Computed values

SevenNet-0 (machine-learned potential) predicts that Ti5RuFe4 in P4/mmm, no. 123 (remark: without LO-TO splitting) has a highest-frequency Γ mode without LO–TO splitting of 293 cm^-1.
PBEsol gives PbRh2S6 in P-31m, no. 162 (remark: without LO-TO splitting) a highest-frequency Γ mode without LO–TO splitting of 338 cm^-1.
PBEsol predicts that Y2PdAu3Ga4 in P-4m2, no. 115 (remark: without LO-TO splitting) has a highest-frequency Γ mode without LO–TO splitting of 243 cm^-1.
SevenNet-l3i5 (machine-learned potential) predicts that HfTi3Ge2 in P-3m1, no. 164 (remark: without LO-TO splitting) has a highest-frequency Γ mode without LO–TO splitting of 283 cm^-1.
PBEsol predicts that Zr3W2 in I4/mmm, no. 139 (remark: without LO-TO splitting) has a highest-frequency Γ mode without LO–TO splitting of 211 cm^-1.
PBEsol gives Fr2NiH4 in I4/mmm, no. 139 (remark: without LO-TO splitting) a highest-frequency Γ mode without LO–TO splitting of 1840 cm^-1.
r2SCAN+D3(BJ) gives CH3F2NOS in P-1, no. 2 (at 2 GPa) (remark: without LO-TO splitting) a highest-frequency Γ mode without LO–TO splitting of 3183 cm^-1.
HISS gives GdSc2ZnN in P4/mmm, no. 123 (remark: without LO-TO splitting) a highest-frequency Γ mode without LO–TO splitting of 452 cm^-1.
PET-MAD-S 1.6 (machine-learned potential) gives ZrGe5As8 in I-4, no. 82 (remark: without LO-TO splitting) a highest-frequency Γ mode without LO–TO splitting of 269 cm^-1.
SevenNet-l3i5+D3(BJ) (machine-learned potential) gives C2H8CdI2N4Se2 in P21/c, no. 14 (remark: without LO-TO splitting) a highest-frequency Γ mode without LO–TO splitting of 3470 cm^-1.
r2SCAN+D3(BJ) gives C4H12Br6O4Ta2 in P-1, no. 2 (at 1.5 GPa) (remark: without LO-TO splitting) a highest-frequency Γ mode without LO–TO splitting of 3186 cm^-1.
PET-OMAD-S (machine-learned potential) predicts that Sc4Bi3Se in Cmmm, no. 65 (remark: without LO-TO splitting) has a highest-frequency Γ mode without LO–TO splitting of 242 cm^-1.